Calculated properties

[HSE06 on r²SCAN+rVV10 geometries] free-standing (001) slab of polar orthorhombic (Pca21) HfO2 with 8 cation layers, polar direction c, 26 Å² surface cell with 1 H⁺ attached to the negative face and 1 OH⁻ to the positive face (remark: not checked against measurements): E_surf (mean of both faces, relative to the crystal and free H2O at 0 K) = 1.28 J m-2, ΔE vs. bulk m-phase (P21/c) and free H2O at 0 K = 334.9 meV per cation, E(parent bulk) − E(monoclinic P21/c bulk) = 72.4 meV per cation
[r²SCAN+rVV10] free-standing (010) slab of monoclinic (P21/c) ZrO2 with 6 cation layers, NH3 adsorbed on both faces, 1 per 27 Å² on each (remark: not checked against measurements): E_surf (mean of both faces, relative to the crystal and free NH3 at 0 K) = 1.12 J m-2, ΔE vs. bulk m-phase (P21/c) and free NH3 at 0 K = 312.1 meV per cation, ΔE per adsorbed NH3 with respect to the clean film (negative when adsorption is favored) = -0.807 eV
[HSE06 on r²SCAN+rVV10 geometries] antipolar Pbca Hf0.5Zr0.5O2 (100) slab in vacuum (6 cation layers), indexed on a 10.0 × 5.2 × 5.1 Å cell, Hf and Zr in alternate planes, in-plane lattice relaxed, with areas as cut, bare (remark: not checked against measurements): E_surf (mean of both faces) = 1.82 J m-2, relative energy with the bulk monoclinic (P21/c) phase set to zero = 558.4 meV per cation, E(parent bulk) − E(monoclinic P21/c bulk) = 55.4 meV per cation, magnitude of the vacuum-level step across the film = 0.00 eV